DFT results

compound & case & method & remark & result \\
\hline
polar Pca2₁ HfO₂ with cation-site fractions of 6.25% Sc and 6.25% Nb & stress-free cell, one SQS of composition Hf₂₈Sc₂Nb₂O₆₄, uniform +P to -P reversal, polar ↔ spacer layers & r2SCAN & not checked against measurements; another path to the same state is lower & ferroelectric switching energy barrier 57.4 meV per formula unit \\
wurtzite Al₀.₈₃Sc₀.₁₇N alloyed with In at 12.5% of the cation sites & stress-free, single Al₃₄Sc₈In₆N₄₈ special quasirandom structure, lowest-barrier path found without constraints for polarization reversal in 48 formula units & PBEsol & not checked against measurements & ferroelectric switching energy barrier 73.6 meV per formula unit \\
polar orthorhombic (Pca21) ZrO2 with B on 12.5% of the cation sites and compensating vacancies on 3.12% of the O sites & stress-free, one quasi-random Zr28B4O62 cell, uniform polarization reversal through the tetragonal structure & LDA & not checked against measurements; the polar phase is strongly distorted; the tetragonal structure is distorted & ferroelectric switching energy barrier 56.2 meV per formula unit; energy of the polarization-reversed state with respect to the starting state, for a fixed dopant arrangement 20.3 meV per formula unit; half of the polarisation reversal 2P_s along the c-axis 40.3 μC/cm² \\
polar orthorhombic HfO₂ doped with 50% Zr (cation-site basis), dopant-ordered by filling adjacent cation planes perpendicular to the Pca2_1 c axis in turn & mechanically free, Hf₁₆Zr₁₆O₆₄ cell, homogeneous polarization reversal along the pathway through the tetragonal polymorph & r2SCAN & not checked against measurements & ferroelectric switching energy barrier 60.7 meV per formula unit; energy of the polarization-reversed state with respect to the starting state, for a fixed dopant arrangement 0.0 meV per formula unit; half of the polarisation reversal 2P_s along the c-axis 51.9 μC/cm² \\
Pca2₁ Hf₀.₅Zr₀.₅O₂ with 6.25% Te on the cation sites & stress-free, single Hf₁₅Zr₁₅Te₂O₆₄ special quasirandom structure, collective polarization reversal through the nonpolar tetragonal intermediate & HSE06 on r2SCAN+rVV10 geometries & not checked against measurements & ferroelectric switching energy barrier 73.8 meV per formula unit \\
Pca2₁ Hf₀.₅Zr₀.₅O₂ with 6.25% Ce on the cation sites & (001) film, in-plane biaxial strain +1%, a single quasi-random Hf₁₅Zr₁₅Ce₂O₆₄ configuration, best (lowest) unconstrained path found for reversing P in 32 f.u. & r2SCAN+rVV10 & not checked against measurements & ferroelectric switching energy barrier 37.2 meV per formula unit \\
o-Hf₀.₅Zr₀.₅O₂ (Pca2₁, polar) & (001) film, -1% biaxial strain, Hf₁₆Zr₁₆O₆₄ SQS cell, homogeneous polarization switching via the tetragonal phase & r2SCAN+rVV10 & not checked against measurements & ferroelectric switching energy barrier 65.2 meV per formula unit; half of the polarisation reversal 2P_s along the c-axis 57.2 μC/cm² \\
wurtzite AlN alloyed with Zn and Zr at 8.33% and 8.33% of the cation sites, respectively & stress-free, single Al₄₀Zn₄Zr₄N₄₈ special quasirandom structure, lowest-barrier path found without constraints for polarization reversal in 48 formula units & HSE06 on r2SCAN+rVV10 geometries & not checked against measurements & ferroelectric switching energy barrier 82.4 meV per formula unit \\
wurtzite Al₀.₈₃Sc₀.₁₇N alloyed with Y at 12.5% of the cation sites & stress-free, single Al₃₄Sc₈Y₆N₄₈ special quasirandom structure, lowest-barrier path found without constraints for polarization reversal in 48 formula units & LDA & not checked against measurements & ferroelectric switching energy barrier 43.8 meV per formula unit \\
polar orthorhombic (Pca21) HfO2 with Nb on 3.12% of the cation sites and N on 1.56% of the anion sites & stress-free, one quasi-random Hf31NbO63N cell, lowest unconstrained path found for polarization reversal in 32 formula units & LDA & not checked against measurements & ferroelectric switching energy barrier 58.0 meV per formula unit \\
wurtzite Ga₀.₇₅Sc₀.₂₅N alloyed with La at 2.08% of the cation sites & stress-free, one Ga₃₅Sc₁₂LaN₄₈ SQS, homogeneous ferroelectric reversal along the path through the layered-hexagonal nonpolar reference & PBEsol & not checked against measurements & ferroelectric switching energy barrier 248.0 meV per formula unit; energy of the polarization-reversed state with respect to the starting state, for a fixed dopant arrangement 6.1 meV per formula unit; half of the polarisation reversal 2P_s along the c-axis 120.0 μC/cm² \\
scandium-doped ZrO₂ in the polar Pca2_1 phase, Sc on 6.25% of cation sites with compensating V_O on 1.56% of O sites & (111) film with εxx = εyy = +3% in the film plane, one Zr₃₀Sc₂O₆₃ SQS supercell, homogeneous reversal via space group Pbcm, O atoms traversing the cation planes & LDA & not checked against measurements; the polar phase is strongly distorted & ferroelectric switching energy barrier 160.8 meV per formula unit; energy of the polarization-reversed state with respect to the starting state, for a fixed dopant arrangement -4.9 meV per formula unit; half of the polarisation reversal 2P_s along the c-axis 74.5 μC/cm² \\